Simulation summary

intermetallic SnBi3 (Pmm2)
functional: PBEsol
Debye temperature Θ_D from the average sound velocity: 97.48 K